Calculated properties

Crystal & Space group & System & Method & Volume [Å³/atom] \\
\hline
AlB2P3 & P3m1, #156 & pressure: 12 GPa & SOGGA & 12.8 \\
RuAl2 & Fddd, #70 & biaxially strained by +0.5% in the (100) plane & MACE-MPA-0 (machine-learned potential) & 13.9 \\
Ag2ZnGeS2Te2 & Fmm2, #42 & - & DFT (PBEsol) & 25.0 \\
ordered Si0.5Ge0.5 & P-6m2, #187 & - & LAK & 22.2 \\
Pd3Au2Sn & P2/m, #10 & - & HSE06 hybrid DFT & 16.6 \\
Fr2CuAgTiS4 & C222, #21 & uniaxial strain ε = -2% along [010] & r2SCAN meta-GGA & 27.2 \\
LaYCu2S4 & P-3m1 & +0.75% biaxial strain in the (11-20) plane & DFT (PBEsol) & 26.9 \\
Ta2W & I4/mmm, #139 & - & r2SCAN meta-GGA & 17.3 \\
HfZr2 & P-62m & - & r2SCAN meta-GGA & 23.1 \\
Au3AsSe4 & I-42m, #121 & - & MACE-MPA-0 (machine-learned potential) & 26.6 \\
MgAl2GeN4 & I-42m, #121 & - & AM05 & 11.2 \\
LaPdSb & F-43m, #216 & - & DFT-LDA & 25.0 \\
Ti2MoAl5 & Pmm2, #25 & - & DFT (PBEsol) & 15.3 \\
Mg2Hg2S3Se & R3m, #160 & - & HSE06 hybrid DFT & 25.1 \\
AlBN2 & P-4m2, #115 & pressure: 2.5 GPa & DFT-LDA & 7.8 \\
AuRhS2 & R-3m, #166 & - & CAM-B3LYP & 19.2 \\